Simulation summary

Compound  Space group  Method  Volume [Å³ per atom]
Cd2SiTe4  I-4  HSE06+D3  30.6